DFT results

harmonic transition-state theory on r2SCAN+rVV10//rev-vdW-DF2 run on dissociation of adsorbed HCOOH into adsorbed COOH and H on PF₃-precovered Ru(0001) (2.9 PF₃ per nm²), 1.02 nm² surface supercell (remark: the same calculation in rev-vdW-DF2 missed its lab check on clean surfaces' barriers) finished: log10(kf/s⁻¹) at 200 °C = 11.2, log10(kf/s⁻¹) at 300 °C = 11.4, log10(kf/s⁻¹) at 400 °C = 11.5, lg(k_rev/s⁻¹) at 300 °C, site-normalised, unit coverages = 4.7
harmonic transition-state theory on r2SCAN+rVV10//rev-vdW-DF2 run on reaction Ir(Me-amd)(CO)2* → Ir(CO)2* + Me-amd* on Ir(111) precovered with 6.2 CH3 per nm², 1.61 nm² cell, Me-amd: N,N'-dimethylacetamidinate (remark: the same calculation in rev-vdW-DF2 missed its lab check on clean surfaces' barriers; a lower path may have been missed; the saddle is mainly another motion than the bond's breaking; may be too fast, as any rise to the separated fragments isn't counted) finished: log10(kf/s⁻¹) at 200 °C = 0.7, log10(kf/s⁻¹) at 300 °C = 2.6, log10(kf/s⁻¹) at 400 °C = 3.9, log10 of the reactive uptake coefficient at 300 °C, excluding site blocking by the layer = 0.0